DFT results

[PET-OMAD-S (machine-learned potential)] MnCo2 (P-3m1), at 2.5 GPa: V/N = 9.9 A^3/atom
[PET-OMat-S (machine-learned potential)] Zn7Cu3 (C2, no. 5): E_form = -0.07 eV/atom
[DFT (PBEsol)] AgCuCd (Imma): a-axis length = 4.961 Å, b-axis length = 5.522 Å, unit-cell parameter c = 7.194 Å, calculated density = 9.566 g/cm3, avg. NN distance r_NN = 2.664 Å, minimum distance from Ag to its nearest neighbors = 2.584 Å
[PET-OMat-S (machine-learned potential)] SrCaVO4 (I4mm, no. 107): V/N = 13.2 A^3/atom
[DFT (PBEsol)] Ag3In5Sn3Sb (Amm2, no. 38): V/N = 25.6 A^3/atom
[DFT-LDA] SbB3N4 (Pmm2, no. 25): DOS near E_F (about ±0.2 eV) = 0.219 states/eV per atom
[optB88-vdW] NbReS2Se2 (P-6m2), -3% biaxial strain in the (0001) plane: DOS near E_F (about ±0.2 eV) = 0.876 states/eV per atom, ΔE vs. the undeformed cell = 26.32 meV per atom, direction-averaged in-plane stress σ_ip (positive for tension) = -6.701 GPa
[DFT (PBEsol)] YScInN3 (I4mm), -2% biaxial strain in the (100) plane: theoretical min. direct gap = 0.459 eV
[MACE-MPA-0 (machine-learned potential)] Sr2AlNbO6 (P4/mmm): lowest zone-centre optic mode frequency (negative when imaginary) = 55.88 cm-1
[DFT (PBE)] Cu2SnO4 (Fd-3m, no. 227): E_form = -0.80 eV/atom
[AM05] Sr2TiFeO6 (Fm-3m) (remark: doubtful): magnetic moment = 0.20 μB/atom
[DFT (PBE)] HfWSe5 (I4mm), at 2 GPa: relative change in volume ΔV/V_0 = -5.040 %